First-principles data

We ran vdW-DF3-opt1 on Pd2AuZn3 (space group P4/mmm) (+1.5% biaxial strain in the (001) plane, other dimensions held) and found that its computed band gap is 0.00 eV.

When AgBa2Br5 (space group C2/c) is calculated with r²SCAN+rVV10+SOC, the computed band gap is 2.77 eV.

We ran r2SCAN meta-GGA on Sn2Hg2ZnS5 (space group R3m) and found that its computed band gap is 0.27 eV.

When Co2NiIn3 (space group P4/mmm) is calculated with HISS, the computed band gap is 0.00 eV.

We ran TPSSh on Ca2Hf3O8 (space group C2/m) ([100]–[010] shear strain: +2.25%) and found that its computed band gap is 5.24 eV.

We ran evGW0@r²SCAN on Zn5Se3STe (space group Cm) and found that its computed band gap is 2.44 eV.

We ran DFT-LDA on KErTe2 (space group R-3m) and found that its computed band gap is 0.00 eV.

We ran HSE06 hybrid DFT on SrZnSi (space group P6_3/mmc) (keeping the BaZnSi lattice) and found that its computed band gap is 0.00 eV.